First-principles data

With rev-vdW-DF2, we obtain for the reaction Mo(NH2)(HI)* → Mo(NH2)* + HI* on Mo/N-terminated β-Mo2N(001) a Mo–I distance in the transition state, breaking bond of 3.38 angstrom, a magnitude of the imaginary vibrational wavenumber at the saddle point, slab kept rigid of 41 cm-1, a net Bader charge of the adsorbate at the transition state of -0.29 e and a zero-point energy contribution to the forward activation barrier of -0.02 eV.
Calculations on the reaction MoOI* → MoO* + I* on Si-terminated tetragonal MoSi2(112) with rev-vdW-DF2 yield a Mo–I distance in the transition state, breaking bond of 3.35 angstrom, a magnitude of the imaginary vibrational wavenumber at the saddle point, slab kept rigid of 21 cm-1, a net Bader charge of the adsorbate at the transition state of -1.12 e and a zero-point energy contribution to the forward activation barrier of -0.01 eV.